formula, symmetry, functional, result
La2MgIr4Si3, P-4m2, r²SCAN, La 5d partial density of states at the Fermi level per eV per La atom 0.96; La 4f partial density of states at the Fermi level per eV per La atom 0.10; Ir 5d partial density of states at the Fermi level per eV per Ir atom 0.47; Si 3p partial density of states at the Fermi level per eV per Si atom 0.56
hexagonal Ti6AlAs2, #189, r²SCAN, Ti 3d partial density of states at the Fermi level per eV per Ti atom 0.49; Al 3p partial density of states at the Fermi level per eV per Al atom 0.073; As 4s partial density of states at the Fermi level per eV per As atom 0.002; As 4p partial density of states at the Fermi level per eV per As atom 0.055
tetragonal CuAu4Zn5, #123, r²SCAN, Cu 3d partial density of states at the Fermi level per eV per Cu atom 0.065; Au 5d partial density of states at the Fermi level per eV per Au atom 0.054; Zn 3d partial density of states at the Fermi level per eV per Zn atom 0.005
tetragonal NiAgIn4, #123, r²SCAN, Ni 3d partial density of states at the Fermi level per eV per Ni atom 0.39; Ag 4d partial density of states at the Fermi level per eV per Ag atom 0.043; In 5s partial density of states at the Fermi level per eV per In atom 0.063; In 5p partial density of states at the Fermi level per eV per In atom 0.33
YCoGa3, Pnma, r²SCAN, Y 4d partial density of states at the Fermi level per eV per Y atom 0.53; Co 3d partial density of states at the Fermi level per eV per Co atom 0.80; Ga 4s partial density of states at the Fermi level per eV per Ga atom 0.024; Ga 4p partial density of states at the Fermi level per eV per Ga atom 0.22
Ba2Pt4ZnGa3, P-4m2, r²SCAN, Ba 5d partial density of states at the Fermi level per eV per Ba atom 0.41; Pt 5d partial density of states at the Fermi level per eV per Pt atom 0.29; Zn 3d partial density of states at the Fermi level per eV per Zn atom 0.008; Ga 4s partial density of states at the Fermi level per eV per Ga atom 0.10; Ga 4p partial density of states at the Fermi level per eV per Ga atom 0.47
Ca3Fe2Ge4, C2/m, r²SCAN, Ca 3d partial density of states at the Fermi level per eV per Ca atom 0.20; Fe 3d partial density of states at the Fermi level per eV per Fe atom 0.61; Ge 4s partial density of states at the Fermi level per eV per Ge atom 0.031; Ge 4p partial density of states at the Fermi level per eV per Ge atom 0.22
rhombohedral indium, #166, r²SCAN, In 5s partial density of states at the Fermi level per eV per In atom 0.090; In 5p partial density of states at the Fermi level per eV per In atom 0.30
triclinic Co2Ni5Ir2, #2, r²SCAN, Co 3d partial density of states at the Fermi level per eV per Co atom 0.97; Ni 3d partial density of states at the Fermi level per eV per Ni atom 0.98; Ir 5d partial density of states at the Fermi level per eV per Ir atom 0.85
orthorhombic Ba4InO, #63, r2SCAN+rVV10, Ba 5d partial density of states at the Fermi level per eV per Ba atom 0.18; In 5s partial density of states at the Fermi level per eV per In atom 0.004; In 5p partial density of states at the Fermi level per eV per In atom 0.36; O 2p partial density of states at the Fermi level per eV per O atom 0.005
orthorhombic Ca2Ge2Bi, #65, r2SCAN+rVV10, Ca 3d partial density of states at the Fermi level per eV per Ca atom 0.27; Ge 4s partial density of states at the Fermi level per eV per Ge atom 0.046; Ge 4p partial density of states at the Fermi level per eV per Ge atom 0.23; Bi 6s partial density of states at the Fermi level per eV per Bi atom 0.024; Bi 6p partial density of states at the Fermi level per eV per Bi atom 0.52
tetragonal Au4SnBi2Sb, #139, r2SCAN+rVV10, Sb 5p partial density of states at the Fermi level per eV per Sb atom 0.57
orthorhombic La3Ag3Al8, #71, r²SCAN, La 5d partial density of states at the Fermi level per eV per La atom 0.49; La 4f partial density of states at the Fermi level per eV per La atom 0.048; Ag 4d partial density of states at the Fermi level per eV per Ag atom 0.038; Al 3p partial density of states at the Fermi level per eV per Al atom 0.14
tetragonal Rh2AuGa, #123, r²SCAN, Rh 4d partial density of states at the Fermi level per eV per Rh atom 1.06; Au 5d partial density of states at the Fermi level per eV per Au atom 0.28; Ga 4s partial density of states at the Fermi level per eV per Ga atom 0.022; Ga 4p partial density of states at the Fermi level per eV per Ga atom 0.16
Hg2(H2S)(SH), P1, r2SCAN+rVV10, Hg 5d partial density of states at the Fermi level per eV per Hg atom 0.006; H 1s partial density of states at the Fermi level per eV per H atom 0.003; S 3p partial density of states at the Fermi level per eV per S atom 0.051
rhombohedral Ba2Pt3RuO12, #166, r²SCAN, Ba 5d partial density of states at the Fermi level per eV per Ba atom 0.080; Pt 5d partial density of states at the Fermi level per eV per Pt atom 0.51; Ru 4d partial density of states at the Fermi level per eV per Ru atom 0.98; O 2p partial density of states at the Fermi level per eV per O atom 0.27
tetragonal VPd15In4, #123, r²SCAN, V 3d partial density of states at the Fermi level per eV per V atom 1.29; Pd 4d partial density of states at the Fermi level per eV per Pd atom 0.58; In 5s partial density of states at the Fermi level per eV per In atom 0.15; In 5p partial density of states at the Fermi level per eV per In atom 0.16
Y2Ni5Cu5, Pmmm, r²SCAN, Y 4d partial density of states at the Fermi level per eV per Y atom 0.37; Ni 3d partial density of states at the Fermi level per eV per Ni atom 0.38; Cu 3d partial density of states at the Fermi level per eV per Cu atom 0.087
Mg2Ag7Sn2Bi, Cmmm, r²SCAN, Ag 4d partial density of states at the Fermi level per eV per Ag atom 0.047; Sn 5s partial density of states at the Fermi level per eV per Sn atom 0.050; Sn 5p partial density of states at the Fermi level per eV per Sn atom 0.81; Bi 6s partial density of states at the Fermi level per eV per Bi atom 0.042; Bi 6p partial density of states at the Fermi level per eV per Bi atom 0.55
monoclinic Fe2Ni5Pd5, #12, r²SCAN, Fe 3d partial density of states at the Fermi level per eV per Fe atom 0.37; Ni 3d partial density of states at the Fermi level per eV per Ni atom 0.78; Pd 4d partial density of states at the Fermi level per eV per Pd atom 0.37
rhombohedral zirconium monochloride, #166, r2SCAN+rVV10, Zr 4d partial density of states at the Fermi level per eV per Zr atom 0.43; Cl 3p partial density of states at the Fermi level per eV per Cl atom 0.006
orthorhombic HfZn3, #63, r²SCAN, Hf 5d partial density of states at the Fermi level per eV per Hf atom 0.85; Zn 3d partial density of states at the Fermi level per eV per Zn atom 0.012
tetragonal ZrCo2Ni4, #139, r²SCAN, Zr 4d partial density of states at the Fermi level per eV per Zr atom 0.71; Co 3d partial density of states at the Fermi level per eV per Co atom 0.80; Ni 3d partial density of states at the Fermi level per eV per Ni atom 0.76
MnTeI, Pmmn, r2SCAN+rVV10, Mn 3d partial density of states at the Fermi level per eV per Mn atom 0.28; Te 5s partial density of states at the Fermi level per eV per Te atom 0.008; Te 5p partial density of states at the Fermi level per eV per Te atom 0.82; I 5p partial density of states at the Fermi level per eV per I atom 0.35